Simulation summary

1. KLaS2 (space group R-3m), (11-20) surface, 10.6 Å film: GGA-PBEsol ionization potential 4.34 eV
2. lanthanum yttrium sulfide (LaYS3) (space group #11), (0 0 1) facet, t_film = 15.6 Å: HISS ionization potential 6.76 eV
3. B3PAsSb (space group Cm), (010) surface, 6.8 Å film: MS1 ionization potential 5.63 eV
4. strontium scandium oxide (Sr2Sc2O5) (space group #12), (0 1 0) facet, t_film = 8.2 Å: HSE ionization potential 5.20 eV
5. barium palladium oxide (BaPdO3) (space group #186), (10-10) facet, t_film = 14.7 Å: GGA-PBEsol ionization potential 3.85 eV
6. Mg-Zr-Ni-Bi compound MgZrNi2Bi2 (space group #122), (1 1 0) facet, t_film = 10.9 Å: r²SCAN ionization potential 3.98 eV
7. Ag1 B1 Hg2 Se4(1 0 0) slab (space group #82), t_film = 11.5 Å: LDA ionization potential 5.52 eV
8. NaSe (space group P63/mmc), (11-20) surface, 11.6 Å film: HSE ionization potential 4.79 eV
9. rubidium nickel bromide (Rb2NiBr5) (space group #107), (1 0 0) facet, t_film = 11.1 Å: HSE ionization potential 6.94 eV
10. Cd2 Mg1 S1 Te2(0 1 0) slab (space group #8), t_film = 6.6 Å: HISS+SOC ionization potential 6.27 eV
11. KRhSe2 (space group P-3m1), (10-10) surface, 16.5 Å film: LDA ionization potential 3.40 eV
12. strontium calcium sulfide (SrCa4S5) (space group #12), (1 0 0) facet, t_film = 17.5 Å: mTASK ionization potential 4.26 eV
13. Ruddlesden–Popper NaLaTiO4(1 0 0) slab, t_film = 3.7 Å: HSE ionization potential 6.57 eV
14. zirconium titanium oxide (ZrTiO4), (110) thin film, thickness ≈ 7 Å, indexed as {100} in the underlying tetragonal cell, S substituted for the outermost O: HSEsol ionization potential 7.53 eV
15. Br1 Cr1 Se1 (space group #59), atomically thin sheet, layer number N = 1: LDA ionization potential 5.69 eV
16. F1 Ir1 S1, atomically thin sheet: r²SCAN (remark: doubtful) ionization potential 5.97 eV
17. magnesium tungsten oxide (Mg3WO6) (space group #14), (0 1 0) facet, t_film = 10.6 Å: HSE ionization potential 6.78 eV
18. Bi4 S5 Se1(0 1 0) slab (space group #12), t_film = 8.1 Å: GGA-PBEsol ionization potential 5.38 eV
19. gallium tantalum oxide (GaTaO4) (space group #60), (0 1 0) facet, t_film = 17.4 Å: r²SCAN ionization potential 7.28 eV
20. Tl2CO3 (space group C2/m), (001) surface, 6.4 Å film: r²SCAN+rVV10 ionization potential 5.63 eV
21. indium gallium aluminum phosphide (InGa3AlP5) (space group #44), (1 0 0) facet, t_film = 5.9 Å: HSE ionization potential 5.70 eV
22. calcium lead iodide (Ca2PbI6) (space group #162), atomically thin sheet, 3-layer-thick film: r²SCAN+D3(BJ) ionization potential 6.62 eV
23. chalcopyrite GaAlAs2(1 1 0) slab, t_film = 18.0 Å: WC ionization potential 5.12 eV
24. silver cadmium gallium telluride (AgCdGaTe3) (space group #8), (0 1 0) facet, t_film = 6.7 Å: r²SCAN+D3(BJ) ionization potential 5.30 eV
25. Ba2ZnAsSb (space group P21/m), (100) surface, 14.9 Å film: HSE ionization potential 3.31 eV
26. As1 Ca2 Mg1 P1(1 1 0) slab (space group #36), t_film = 12.2 Å: rVV10 ionization potential 3.38 eV
27. francium cadmium phosphide (FrCdP) (space group #129), (1 0 0) facet, t_film = 9.0 Å: r²SCAN ionization potential 2.95 eV
28. yttrium platinum arsenide (Y2PtAs2), (11-20) thin film, ~8 Å thick, indexed on the ordered crystal's axes, outermost Pt replaced by Pd: GGA-PBEsol ionization potential 3.77 eV
29. CsMgBr3 (space group P63/mmc), (10-10) surface, 19.6 Å film: HSE ionization potential 6.56 eV
30. WMo2S5Te (space group Cm), sheet, 3 layers: HSE12s (remark: doubtful) ionization potential 3.95 eV
31. lithium barium cadmium germanide (Li2BaCd2Ge2) (space group #166), (10-11) facet, t_film = 7.8 Å: HSE (remark: doubtful: this k-mesh is coarse for a metal) ionization potential 3.41 eV
32. gallium aluminum nitride (GaAl2N3) (space group #119), (1 0 0) facet, t_film = 6.3 Å: r²SCAN+D3(BJ) ionization potential 5.92 eV